Computed values

| compound | space group | case | method | remark | result |
|---|---|---|---|---|---|
| RbScHf2O6 | P4/mmm | - | PBEsol | - | me* 0.73 mₑ |
| Br2 C4 F6 Te1 | C2/c, monoclinic | - | r2SCAN+D3(BJ) | - | volumetric mass density 3.132 g/cm^3; nearest-neighbor distance averaged over all atoms 1.589 Å; lattice parameter a 9.403 Å; lattice constant b 11.47 Å; c-axis length 9.165 Å; lattice angle β of the conventional cell 105.3 deg |
| Rh2CoBi | I4/mmm | - | HSE06 | doubtful: it relaxed to a cell whose proportions differ from the given one's by over 8%; without LO-TO splitting | highest Γ-point phonon frequency 192 cm-1 |
| Cr2PdS6 | P-31m | at 2 GPa | PBEsol | - | net magnetization 0.49 μB/atom |